DFT results

* amorphous silicon zirconium oxynitride (Zr/(Si+Zr) = 0.06, N/(N+O) = 0.91): DFT (r2SCAN) (remark: a learned potential made the glass) ε$_s$ 9.683
* a-Ge$_{0.06}$Sb$_{0.5}$Te$_{0.28}$S$_{0.16}$: DFT (r2SCAN) (remark: a learned potential made the glass) ε$_s$ 33.281
* amorphous In76Ga12Sn12 oxide: DFT (r2SCAN) (remark: a learned potential made the glass) ε$_s$ 16.369
* amorphous Al59Si22B19 oxide: DFT (r2SCAN) (remark: a learned potential made the glass) ε$_s$ 7.056
* a-As$_{0.33}$Se$_{0.28}$S$_{0.39}$: DFT (r2SCAN) (remark: a learned potential made the glass) ε$_s$ 8.120
* amorphous silicon strontium aluminum oxynitride (Sr/(Si+Sr+Al) = 0.28, Al/(Si+Sr+Al) = 0.22, N/(N+O) = 0.23): DFT (r2SCAN) (remark: a learned potential made the glass) ε$_s$ 9.191
* a-In$_{0.91}$Sn$_{0.09}$O$_x$: DFT (r2SCAN) (remark: a learned potential made the glass) ε$_s$ 15.533
* a-Ge$_{0.16}$Te$_{0.63}$Se$_{0.21}$: r2SCAN+rVV10 (remark: a learned potential made the glass) ε(0) 28.6
* amorphous Ti19Nb11Te70 oxide: DFT (r2SCAN) (remark: a learned potential made the glass) ε$_s$ 26.716
* a-In$_{0.68}$Ge$_{0.19}$Zn$_{0.13}$O$_{1.53}$: DFT (r2SCAN) (remark: a learned potential made the glass) ε$_s$ 14.668
* amorphous Ga52Zn34Sn14 oxide: DFT (r2SCAN) (remark: a learned potential made the glass) ε$_s$ 13.623
* a-Si$_{0.6}$Y$_{0.4}$O$_{1.8}$: DFT (r2SCAN) (remark: a learned potential made the glass) ε$_s$ 9.668